Calculated properties

## interstitial O in amorphous In-Ga-Zn oxide (In:Ga:Zn = 2:3:1)
r2SCAN results
remark: a learned potential made the glass; not checked against measurements; it may sooner change its charge at most sites; a lower hop is often missed
standard deviation over sites of the lowest single-hop barrier (charge 0, the O-O bond passes to another pair of O): 0.26 eV